Computed values

We ran HSE06 on r2SCAN geometries on a Ga atom (neighbours O at 1.84, 1.85, 1.86 and 1.93 Å; nearest metal Zn at 2.92 Å; 4.05 Å from the defect) at an O vacancy (charge +1; the missing O was bonded to 1 In and 2 Ga; nearest metals Ga at 1.5 Å, Ga at 1.7 Å, In at 2.4 Å, In at 3.4 Å and In at 3.7 Å) in amorphous phase of InGaZnO4 (270 K/ps quench) (remark: a learned potential made the glass; this form is never the stable one in HSE06) and found that its net s spin on the atom (in its PAW sphere) is 0.005 electrons, its net p spin on the atom (in its PAW sphere) is 0.006 electrons and its net d spin on the atom (in its PAW sphere) is 0.002 electrons.